Simulation summary

Compound & Symmetry & Theory & Remark & Formation energy per atom [eV per atom] \\
\hline
HfTi$_2$WN$_4$ & Pmm2, no. 25 & HSE06 & doubtful: it includes the strain energy of another functional's geometry & -1.3 \\
RuIrAu$_2$ & I$\bar{4}$m2, no. 119 & LDA & - & 0.4 \\
ordered W$_{1.5}$Mo$_{1.5}$AlC$_2$ & P$\bar{3}$m1, no. 164 & PET-OMat-S (machine-learned potential) & - & 0.0 \\
AlTe & R$\bar{3}$m, no. 166 & PET-OMat-S (machine-learned potential) & doubtful: it includes the strain energy of another functional's geometry & -0.4 \\
ZrMoNiSi3 & Amm2 & WC & doubtful: it includes the strain energy of another functional's geometry & -0.5 \\
VMnIrPt & Pmmm, no. 47 & WC & doubtful: it includes the strain energy of another functional's geometry & -0.4 \\
Ag2AuSn2 & P3m1 & PET-OMat-S (machine-learned potential) & - & 0.0 \\
Ta4NbV2 & Cmmm & r2SCAN & - & 0.0 \\
MgYAuGa & F$\bar{4}$3m, no. 216 & PBEsol & - & -0.7 \\
La$_2$InSbTe$_6$ & Cm, no. 8 & SevenNet-0 (machine-learned potential) & doubtful: it includes the strain energy of another functional's geometry & -0.9 \\
SrPtP & P6$_3$/mmc, no. 194 & TPSS & - & -1.0 \\
TaZrSi & Fmmm & HSE06 & - & -0.8 \\